First-principles data

At the HSE06 level, Pb substituting for Ge in TiRh4Zn2Ge in P4/mmm (1 in 4) shows a ΔE_sub of 1.77 eV.
At the PBEsol level, the point defect Sr_W in δ-WN in P-6m2, hexagonal (1 in every 18 substituted) shows a ΔE_sub of -0.15 eV.
At the PET-OMat-S (machine-learned potential) level, the point defect Si_Al (site 2 of 7) in rhombohedral Al7P3As4 in R3m, rhombohedral (1 in every 21 substituted) shows a ΔE_sub of 1.52 eV.
According to HSE06, In substituting for Zn in ZnTiNb2O8 in P2 (1 in 4) has a ΔE_sub of 1.01 eV.
At the SevenNet-0 (machine-learned potential) level, the point defect C_O (4-fold site) in orthorhombic Ca2Ga2O5 in Ima2, orthorhombic (1 in every 20 substituted) shows a ΔE_sub of 7.51 eV.
At the PBEsol level, the point defect Sb_Bi in rhombohedral MgIn8Bi6 in R-3, rhombohedral (1 in every 12 substituted) shows a ΔE_sub of -0.10 eV.
According to PBEsol, the point defect Cl_O in corundum-type V2O3 (1 in every 24 substituted) (remark: doubtful) has a ΔE_sub of 4.46 eV.
At the r2SCAN level, the point defect Bi_Sc in cubic ScZr3O in Pm-3m, cubic (1 in every 8 substituted) (remark: doubtful) shows a ΔE_sub of 0.08 eV.
At the PET-OMAD-S (machine-learned potential) level, Nb substituting for Pd in δ-Pd2Al3 in P-3m1 (1 in 18) shows a ΔE_sub of 3.47 eV.
According to HSE06, the point defect Ni_Ru in tetragonal Sc3RuAl2 in P4/mmm, tetragonal (1 in every 4 substituted) (remark: doubtful) has a ΔE_sub of 1.01 eV.
According to optPBE-vdW, the point defect Mo_Sn in L12 Pt3Sn (1 in every 8 substituted) has a ΔE_sub of 1.12 eV.
According to r2SCAN, the point defect Co_Ru in tetragonal SrRu2SiP in I4mm, tetragonal (1 in every 10 substituted) (remark: doubtful: it includes the strain energy of another functional's geometry) has a ΔE_sub of 0.61 eV.